amorphous InGaZnO4 of low density (4.75 g/cm³), In atom (with a share of the trapped electrons; neighbours O at 2.17, 2.20 and 2.20 Å; nearest metal Zn at 2.54 Å; 2.87 Å from the defect) at an O vacancy (charge 0; the missing O was bonded to 2 In, 1 Ga and 1 Zn; nearest metals Ga at 2.0 Å, Zn at 2.5 Å, In at 2.6 Å, In at 2.9 Å and Zn at 3.3 Å); HSE06 ΔSCF on r2SCAN geometries (remark: not checked against measurements; a learned potential made the glass); XPS chemical shift ΔEb of the In 3d level relative to its mean in the defect-free film -0.36 eV